First-principles data

Cu self-adatom at a close-packed step on Cu(100), Si impurities filling alternate edge positions / transition-state theory on PBEsol with r2SCAN+rVV10's prefactor (remark: the same calculation in r2SCAN+rVV10 missed its lab check on barriers; the added element's arrangement is assumed) / rate per path of hopping on the terrace (25 °C): 48 s⁻¹ / rate per path of hopping on the terrace (100 °C): 7400 s⁻¹ / rate per path of hopping on the terrace (250 °C): 2.3e+06 s⁻¹ / rate per path of hopping on the terrace (400 °C): 5.6e+07 s⁻¹